Q: What does PBE+D3(BJ) give for a sheet of BiSbSeTe2?
A: The ΔEf is -0.13 eV/atom.

Task: estimate the PBE result for Ga3Al3P2As4 (P-4m2) (1 + 1 superlattice).
Answer: ΔEf -0.44 eV/atom

Task: estimate the PBE result for Cu2Li4GeSb (P-4m2) (1 + 1 superlattice).
Answer: ΔEf -0.38 eV/atom

Task: estimate the PBE result for Ag2K4AsP (C2/m) (2 + 2 superlattice).
Answer: ΔEf -0.39 eV/atom

Task: estimate the LDA result for Ni2CoFeMn (Pc) (2 + 2 superlattice) (remark: doubtful: it includes the strain energy of another functional's geometry).
Answer: ΔEf 0.18 eV/atom

Q: What does revPBE+D3(BJ) give for a 2D sheet of CuI?
A: The ΔEf is -0.17 eV/atom.

Q: What does MACE-MPA-0 (machine-learned potential) give for FeRuCo2Ni2 (Pc) (2 + 2 superlattice)?
A: The ΔEf is 0.09 eV/atom.

Q: What does PET-OMAD-S (machine-learned potential) give for Ta6SnSb (Pm-3) (1 + 1 superlattice)?
A: The ΔEf is -0.12 eV/atom.

Task: estimate the PBE result for VLi2S2 (Fmm2) (remark: doubtful: it includes the strain energy of another functional's geometry).
Answer: ΔEf -0.90 eV/atom

Q: What does vdW-DF-cx give for cubic perovskite AlLaO3 (remark: doubtful: it includes the strain energy of another functional's geometry)?
A: The ΔEf is -3.56 eV/atom.
As measured, AlLaO3 (perovskite, R-3c) has a formation enthalpy of -1801.6 kJ/mol, or -3.7345 eV/atom (298 K).

Q: What does LAK give for cubic SnKI3 (remark: doubtful: it includes the strain energy of another functional's geometry)?
A: The ΔEf is -1.03 eV/atom.

Task: estimate the AM05 result for TiTaZr2Si4 (Pm) (2 + 2 superlattice) (remark: doubtful: it includes the strain energy of another functional's geometry).
Answer: ΔEf -0.86 eV/atom

Q: What does SevenNet-l3i5 (machine-learned potential) give for InAlZn2P2S2 (R3m) (2 + 2 superlattice)?
A: The ΔEf is -0.59 eV/atom.

Q: What does r2SCAN give for ZrSnS3Te (P1) (3 + 3 superlattice)?
A: The ΔEf is -0.80 eV/atom.

Task: estimate the LDA result for a 2D sheet of Bi2SeTe2.
Answer: ΔEf -0.22 eV/atom

Q: What does PBE give for GaBIn2P4 (P-4m2) (3 + 3 superlattice)?
A: The ΔEf is -0.06 eV/atom.